Within DFT-HSE06, a missing Ga atom near the Al2O3/Ga-terminated GaAs(001) interface (9.0 Å into the GaAs from interface 2, the lower cation-terminated (001) face of GaAs against Al2O3, at a site bonded to 4 As) (remark: one site in one model; a metastable level; the defect moves or rebonds away from this site; not converged with the cell's size; this method missed its lab check) is found to have a depth of the (0/-1) level below the GaAs conduction band minimum of 1.15 eV, a (0/-1) charge transition level above the a-Al2O3 VBM of 2.91 eV and a (0/-1) charge transition level below the CBM of amorphous Al2O3 of 2.53 eV.
Within RPBE//rev-vdW-DF2, the elementary step NH3* → NH2* + H* on Mo(321) precovered with 2.4 cyclopentadienyl groups per nm² (lateral cell area: 1.67 nm²) (remark: the layer has a lower arrangement that the search missed; the clean surface's cell may differ in width) is found to have an ETS(covered) − ETS(clean), both relative to the gas phase of 0.76 eV.
Within r²SCAN+rVV10, an unsupported w-GaN(10-10) film (P6_3mc, 6 cation layers) (2×1 cell with bare faces: 1 Y substituted for Ga, 33 Å² cell, dopant layer = outermost cation layer) (remark: this method missed its lab check) is found to have a segregation energy relative to the middle of the film (negative = favorable) of -1.246 eV per Y.
the reaction Al(N(CH3)2)(Me-amd)* → Al(Me-amd)* + N(CH3)2* on Al/Cu-terminated η2-CuAl(001) (axes b < c < a) (Me-amd: N,N'-dimethylacetamidinate) was studied in harmonic transition-state theory on rev-vdW-DF2 (remark: this method missed its lab check on barriers; the barrier may be too low, as DFT didn't follow the whole path), where its log10(kf/s⁻¹) at 200 °C equals -2.4, its log10(kf/s⁻¹) at 300 °C equals 0.4, its log10(kf/s⁻¹) at 400 °C equals 2.4 and its log10 of the backward rate constant in site⁻¹ s⁻¹ at 300 °C and unit coverages equals 4.6.
Within PBEsol ΔSCF on r²SCAN+rVV10 geometries, a C atom (in C4F3; bonded to C and F, and to O of the surface; C-C 1.34 Å, C-F 1.36 Å, C-surface O 1.26 Å) of reacted hexafluorobutadiene (split into 3 × F (on La) and C4F3 (on La and O)) on clean (0001) surface of hexagonal La2O3 (adsorption density 0.83 nm⁻²) (remark: not checked against measurements; other products may be lower; a little less sure, as it converged slowly) is found to have a C 1s XPS chemical shift referenced to the C atom bonded to C and 2 F in the free C4F6 molecule of -2.36 eV.
Cd_Zr in baddeleyite (ZrO2) (total magnetic moment 0 μB for q = 0 and 1 μB for q = -1) was studied in DFT-HSE06 (remark: a lower electronic state was found; one charge is never the lowest (negative U); such values missed their lab check), where its structural relaxation energy of the q = 0 state from the atomic positions of the q = -1 state equals 2.50 eV.
Within LAK on r²SCAN geometries, an O atom (bonded to 3 In and 1 Ga; 3.20 Å from the defect) at an O vacancy with one H 4.4 Å away (charge +1; as H on metal; the missing O was bonded to 1 In and 2 Ga; the metals nearest to the vacant site are Ga at 2.1 Å, Ga at 2.5 Å, In at 2.7 Å, In at 3.1 Å and Ga at 3.2 Å) in amorphous In-Ga oxide (In:Ga = 2:1) (remark: such values missed their lab check; a learned potential made the glass) is found to have a ¹⁷O C_Q of -2.88 MHz.
Within r²SCAN on r²SCAN+rVV10 geometries, a C atom (bonded to 3 H and C) of intact adsorbed EtNH2 on clean (110) surface of RuAl (adsorption density 1.00 nm⁻²) is found to have a ground-state QTAIM charge of C of 0.06 e, a Q_Bader of C (final state, incl. core-hole charge) of -1.11 e and a screening electrons gained by the adsorbate with the core hole (Bader count, which overstates charge transfer) of 0.37.
Within LAK on r²SCAN geometries, an O atom (bonded to 2 In and 1 Zn; 2.88 Å from the defect) at an O vacancy (charge +2; the missing O was bonded to 2 Ga and 1 Zn; nearest metals Ga at 2.0 Å, Zn at 2.1 Å, Zn at 2.7 Å, Ga at 3.2 Å and Ga at 3.2 Å) in amorphous In-Ga-Zn oxide (In:Ga:Zn = 2:3:1) (remark: such values missed their lab check; a learned potential made the glass; includes a lasting rearrangement of the glass) is found to have a ¹⁷O C_Q of 5.97 MHz.
Within DD-PBE0 on HSE06 geometries, the Si_C–N_C complex in 4H-SiC (4H polytype, charge 0, spin 1/2, on the hexagonal site of C and the quasi-cubic site of C, about Cs symmetry, nucleus: N with 4 Si at 1.88 to 1.91 Å, part of the defect, 1.91 Å from the atom with the most spin) (remark: this charge is never the stable one) is found to have an isotropic hyperfine parameter A_iso of ¹⁴N of 85.1 MHz, a ¹⁴N anisotropic hyperfine constant b (A∥ = a + 2b) of 0.76 MHz, a CQ(¹⁴N) of -0.87 MHz and a Voronoi spin population of the atom of 0.058 electrons.
the gas-phase dissociative electron attachment e⁻ + Co(CO)2(NO)(py) → Co(CO)(NO)(py)⁻ + CO (py: pyridine) was studied in PBE0-D3(BJ)//ωB97X-D3(BJ) (remark: not checked against measurements; the double hybrid and the other functionals disagree), where its minimum energy thermochemically required for the reaction at 0 K equals 0.20 eV.
Within DFT-r2SCAN, an H atom (of a hydroxyl; nearest O at 0.981 and 1.74 Å; its O has In at 2.10 Å (which has 5 O), In at 2.27 Å (6 O)) at interstitial H (charge +1; as a hydroxyl; nearest metals In at 2.6 Å, In at 2.6 Å, In at 2.6 Å, In at 2.7 Å and In at 2.8 Å) in a-In2O3 (remark: such values missed their lab check, which had only other elements; a learned potential made the glass) is found to have a ²H quadrupole coupling constant C_Q of 0.236 MHz and a quadrupolar asymmetry parameter ηQ of 0.05.